Computed values

Formula	Space group	Method	Result
Ag$_{3}$SiF$_{7}$	Cm, monoclinic	r2SCAN meta-GGA	electron occupation of the 4d subshell per silver atom 9.9; occupied Ag 4d band center relative to the valence band maximum -1.20 eV; electron occupation of the 3p subshell per silicon atom 0.6; occupied Si 3p band center relative to the valence band maximum -6.67 eV; electron occupation of the 2p subshell per fluorine atom 5.7; occupied F 2p band center relative to the valence band maximum -4.41 eV
W$_{2}$OF$_{8}$	P1, triclinic	r²SCAN+U+rVV10	electron occupation of the 5d subshell per tungsten atom 3.0; occupied W 5d band center relative to the valence band maximum -5.64 eV; electron occupation of the 2p subshell per oxygen atom 4.8; occupied O 2p band center relative to the valence band maximum -4.84 eV; electron occupation of the 2p subshell per fluorine atom 5.5; occupied F 2p band center relative to the valence band maximum -5.40 eV
CsSm$_{2}$CuSe$_{4}$	Cmcm, orthorhombic	r²SCAN+rVV10	electron occupation of the 5p subshell per cesium atom 6.0; occupied Cs 5p band center relative to the valence band maximum -8.23 eV; electron occupation of the 5d subshell per samarium atom 1.9; electron occupation of the 3d subshell per copper atom 9.8; occupied Cu 3d band center relative to the valence band maximum -1.75 eV; electron occupation of the 4p subshell per selenium atom 4.8
FeRuIr$_{3}$	C2/m, monoclinic	r2SCAN meta-GGA	electron occupation of the 3d subshell per iron atom 6.6; normalized first moment of the occupied Fe 3d projected density of states about E$_{F}$ -3.23 eV; electron occupation of the 4d subshell per ruthenium atom 7.2; normalized first moment of the occupied Ru 4d projected density of states about E$_{F}$ -3.48 eV; electron occupation of the 5d subshell per iridium atom 7.9; normalized first moment of the occupied Ir 5d projected density of states about E$_{F}$ -3.98 eV
VTeSe$_{4}$	P$\bar{1}$, triclinic	r²SCAN+rVV10	electron occupation of the 4p subshell per selenium atom 4.2; normalized first moment of the occupied Se 4p projected density of states about E$_{F}$ -3.52 eV
La$_{2}$Mg$_{3}$In$_{4}$	Cmce, orthorhombic	r2SCAN meta-GGA	electron occupation of the 5p subshell per indium atom 2.6; normalized first moment of the occupied In 5p projected density of states about E$_{F}$ -2.01 eV
NiMnFeSe3	P21/m	r²SCAN+rVV10	electron occupation of the 4p subshell per selenium atom 4.6; normalized first moment of the occupied Se 4p projected density of states about E$_{F}$ -3.55 eV
Zr$_{2}$Zn$_{2}$Sn	Cmmm, orthorhombic	r2SCAN meta-GGA	electron occupation of the 4d subshell per zirconium atom 3.5; normalized first moment of the occupied Zr 4d projected density of states about E$_{F}$ -2.07 eV; electron occupation of the 3d subshell per zinc atom 9.9; normalized first moment of the occupied Zn 3d projected density of states about E$_{F}$ -7.69 eV; electron occupation of the 5s subshell per tin atom 1.4; normalized first moment of the occupied Sn 5s projected density of states about E$_{F}$ -8.39 eV
LaZrPd$_{2}$Sb$_{2}$	P$\bar{3}$m1, trigonal	r2SCAN meta-GGA	electron occupation of the 5d subshell per lanthanum atom 2.2; normalized first moment of the occupied La 5d projected density of states about E$_{F}$ -2.65 eV; electron occupation of the 4f subshell per lanthanum atom 0.2; normalized first moment of the occupied La 4f projected density of states about E$_{F}$ -1.66 eV; electron occupation of the 4d subshell per zirconium atom 3.0; normalized first moment of the occupied Zr 4d projected density of states about E$_{F}$ -2.70 eV
Ti2CTe	P63/mmc	r2SCAN meta-GGA	electron occupation of the 5p subshell per tellurium atom 4.4; normalized first moment of the occupied Te 5p projected density of states about E$_{F}$ -4.32 eV
ScCo$_{2}$Sn	Fm$\bar{3}$m, cubic	r2SCAN meta-GGA	electron occupation of the 3d subshell per scandium atom 2.1; normalized first moment of the occupied Sc 3d projected density of states about E$_{F}$ -2.26 eV; electron occupation of the 3d subshell per cobalt atom 7.9; normalized first moment of the occupied Co 3d projected density of states about E$_{F}$ -2.04 eV; electron occupation of the 5s subshell per tin atom 1.3; normalized first moment of the occupied Sn 5s projected density of states about E$_{F}$ -8.65 eV
AsPO$_{4}$	Pnma, orthorhombic	r²SCAN+rVV10	electron occupation of the 4s subshell per arsenic atom 1.5; occupied As 4s band center relative to the valence band maximum -6.57 eV; electron occupation of the 4p subshell per arsenic atom 1.6; occupied As 4p band center relative to the valence band maximum -4.15 eV; electron occupation of the 3p subshell per phosphorus atom 1.1; occupied P 3p band center relative to the valence band maximum -5.31 eV
Rb3BaCe2S6	C2/m	r²SCAN+rVV10	electron occupation of the 4p subshell per rubidium atom 6.0; normalized first moment of the occupied Rb 4p projected density of states about E$_{F}$ -11.08 eV; electron occupation of the 5p subshell per barium atom 6.0; normalized first moment of the occupied Ba 5p projected density of states about E$_{F}$ -12.55 eV; electron occupation of the 5d subshell per cerium atom 2.0; electron occupation of the 4f subshell per cerium atom 1.1
Ca$_{2}$Ni$_{3}$Ir	R$\bar{3}$m, rhombohedral	r2SCAN meta-GGA	electron occupation of the 3d subshell per nickel atom 8.9; normalized first moment of the occupied Ni 3d projected density of states about E$_{F}$ -1.66 eV; electron occupation of the 5d subshell per iridium atom 8.5; normalized first moment of the occupied Ir 5d projected density of states about E$_{F}$ -2.62 eV
Mn$_{2}$FeTi$_{3}$(PO$_{4}$)$_{6}$	R3, rhombohedral	r²SCAN+U	electron occupation of the 3p subshell per phosphorus atom 1.0; occupied P 3p band center relative to the valence band maximum -7.71 eV; electron occupation of the 2p subshell per oxygen atom 5.0; occupied O 2p band center relative to the valence band maximum -5.49 eV
In$_{14}$SnBi	P4/mmm, tetragonal	r2SCAN meta-GGA	electron occupation of the 5s subshell per indium atom 1.3; normalized first moment of the occupied In 5s projected density of states about E$_{F}$ -4.45 eV; electron occupation of the 5p subshell per indium atom 1.7; normalized first moment of the occupied In 5p projected density of states about E$_{F}$ -3.64 eV; electron occupation of the 5s subshell per tin atom 1.6; normalized first moment of the occupied Sn 5s projected density of states about E$_{F}$ -6.54 eV
ScZnIn	P6$_{3}$mc, hexagonal	r2SCAN meta-GGA	electron occupation of the 5p subshell per indium atom 3.1; normalized first moment of the occupied In 5p projected density of states about E$_{F}$ -2.46 eV
CuCrTe$_{4}$	C2/m, monoclinic	r²SCAN+rVV10	electron occupation of the 3d subshell per copper atom 9.7; normalized first moment of the occupied Cu 3d projected density of states about E$_{F}$ -3.10 eV; electron occupation of the 3d subshell per chromium atom 4.9; normalized first moment of the occupied Cr 3d projected density of states about E$_{F}$ -2.20 eV; electron occupation of the 5s subshell per tellurium atom 1.9; normalized first moment of the occupied Te 5s projected density of states about E$_{F}$ -11.45 eV
Cs$_{4}$As$_{3}$	Cmcm, orthorhombic	r²SCAN+rVV10	electron occupation of the 5p subshell per cesium atom 5.9; occupied Cs 5p band center relative to the valence band maximum -9.84 eV; electron occupation of the 4s subshell per arsenic atom 1.7; occupied As 4s band center relative to the valence band maximum -9.91 eV; electron occupation of the 4p subshell per arsenic atom 4.1; occupied As 4p band center relative to the valence band maximum -1.75 eV
TbIr2Ge2	#129	r2SCAN meta-GGA	electron occupation of the 4p subshell per germanium atom 2.8; normalized first moment of the occupied Ge 4p projected density of states about E$_{F}$ -4.22 eV
Ba$_{3}$Mg$_{8}$Ag$_{3}$	Immm, orthorhombic	r2SCAN meta-GGA	electron occupation of the 5p subshell per barium atom 6.0; normalized first moment of the occupied Ba 5p projected density of states about E$_{F}$ -14.16 eV; electron occupation of the 4d subshell per silver atom 9.9; normalized first moment of the occupied Ag 4d projected density of states about E$_{F}$ -5.05 eV
Cs$_{2}$AgSb	Cmcm, orthorhombic	r²SCAN+rVV10	electron occupation of the 5p subshell per cesium atom 6.0; occupied Cs 5p band center relative to the valence band maximum -9.63 eV; electron occupation of the 4d subshell per silver atom 9.9; occupied Ag 4d band center relative to the valence band maximum -3.93 eV; electron occupation of the 5s subshell per antimony atom 1.7; occupied Sb 5s band center relative to the valence band maximum -8.03 eV
MgGa$_{6}$Sn	P4/mmm, tetragonal	r2SCAN meta-GGA	electron occupation of the 4s subshell per gallium atom 1.3; normalized first moment of the occupied Ga 4s projected density of states about E$_{F}$ -5.38 eV; electron occupation of the 4p subshell per gallium atom 2.0; normalized first moment of the occupied Ga 4p projected density of states about E$_{F}$ -4.02 eV; electron occupation of the 5s subshell per tin atom 1.5; normalized first moment of the occupied Sn 5s projected density of states about E$_{F}$ -6.47 eV
CaIrTeO$_{6}$	P$\bar{3}$1c, trigonal	r2SCAN meta-GGA	electron occupation of the 2p subshell per oxygen atom 5.0; occupied O 2p band center relative to the valence band maximum -4.16 eV